First-principles data

When a Ru atom (in C10H9Ru; bonded to 8 C, and to 2 Al and 2 Ru of the surface) of reacted RuCp2 (split into C10H9Ru (on Al and Ru) and H (on Ru)) on clean RuAl(110) surface (θ = 1.00 nm⁻²) is calculated with r2SCAN ΔSCF on r2SCAN+rVV10 geometries (remark: not checked against measurements; other products may be lower; less sure for a transition metal in a compound), the core-level Ru 3d5/2 binding-energy shift (relative to Ru bonded to 10 C in gaseous RuCp2, after adding the adsorbate-free surface's work function) is -0.96 eV, the initial-state part of the Ru 3d5/2 shift (relative to Ru bonded to 10 C in gaseous RuCp2, after adding the adsorbate-free surface's work function) is 1.88 eV and the final-state (screening) part of the Ru 3d5/2 shift (relative to Ru bonded to 10 C in gaseous RuCp2, after adding the adsorbate-free surface's work function) is -2.84 eV.